Simulation summary

Mo3WSe8, sheet / DFT (PBEsol) (remark: doubtful: the cell and its end members may not have kept one structure) / ΔE_mix vs. isostructural 2D MoSe₂ and 2D WSe₂: -1.253 meV per atom